Computed values

We ran DFT-r2SCAN on tetragonal Nb2Pd in P4/nmm, no. 129 and found that its N(E) within ~0.2 eV of EF is 0.787 states/eV per atom, its Drude plasma energy ħω_p averaged over directions is 4.928 eV, its Drude ħω_p (ab-plane component) is 5.330 eV, its intraband plasma frequency ωp (E ∥ c) is 4.006 eV, its direction-averaged ρλ is 9.992 10⁻¹⁶ Ω m² and its ρ0λ within the basal plane is 8.452 10⁻¹⁶ Ω m².
When monoclinic TiVC in P2_1/m, no. 11 is calculated with GAM, the N(E) within ~0.2 eV of EF is 0.775 states/eV per atom.
When tetragonal Mo2CuAl in I4/mmm, no. 139 is calculated with AM05, the N(E) within ~0.2 eV of EF is 0.552 states/eV per atom and the average band velocity magnitude at EF is 5.232 10⁵ m/s.
When tetragonal FeCoNi2 in P4/mmm, no. 123 (-1% biaxial strain in the (001) plane) is calculated with DFT (LDA), the N(E) within ~0.2 eV of EF is 0.806 states/eV per atom, the average band velocity magnitude at EF is 3.159 10⁵ m/s, the spin polarisation in the vicinity of the Fermi level is -32.45 %, the largest local magnetic moment (spin contribution) is 2.485 μB, the strain energy Es is 2.500 meV atom⁻¹ and the mean in-plane stress (negative in compression) is -4.029 GPa.
We ran DFT-HSE06 on rutile tungsten(IV) oxide in P4_2/mnm, no. 136 and found that its N(E) within ~0.2 eV of EF is 0.217 states/eV per atom.
We ran optPBE-vdW on cubic ZrPd3 in Pm-3m, no. 221 (on the lattice of TiPd3) and found that its N(E) within ~0.2 eV of EF is 0.339 states/eV per atom and its average band velocity magnitude at EF is 2.901 10⁵ m/s.
We ran DFT-HSE06 on tetragonal ZrCu2Sn2 in I4/mmm, no. 139 and found that its N(E) within ~0.2 eV of EF is 0.326 states/eV per atom, its isotropic shear modulus μ (Hill approximation) is 11.07 GPa, its modulus of elasticity (Hill average) is 32.02 GPa, its elastic stiffness constant C11 is 108.5 GPa, its elastic stiffness constant C12 is 106.5 GPa and its elastic stiffness constant C13 is 84.52 GPa.
When ZrV2S5Se in Cm is calculated with optB86b-vdW, the N(E) within ~0.2 eV of EF is 0.461 states/eV per atom, the spin polarisation in the vicinity of the Fermi level is 58.50 % and the largest local magnetic moment (spin contribution) is 0.979 μB.
When tetragonal YZnSn2 in P4/nmm, no. 129 is calculated with rev-vdW-DF2, the N(E) within ~0.2 eV of EF is 0.425 states/eV per atom.
We ran r²SCAN-L on tetragonal Ba2FeO2F2 in I4/mmm, no. 139 and found that its N(E) within ~0.2 eV of EF is 0.266 states/eV per atom, its spin polarisation in the vicinity of the Fermi level is -75.66 % and its largest local magnetic moment (spin contribution) is 3.315 μB.
When orthorhombic ZrPdGeSi in Pmn2_1, no. 31 is calculated with AM05, the N(E) within ~0.2 eV of EF is 0.261 states/eV per atom.
We ran DFT-r2SCAN on Ti6Cd2Cu in Fmmm (+2.25% uniaxial strain along [010]) and found that its N(E) within ~0.2 eV of EF is 0.773 states/eV per atom.